DFT results

Calculations on HfNiSi in F$\bar{4}$3m, No. 216 with DFT-PBE yield a mean electron mass of 0.65 electron masses.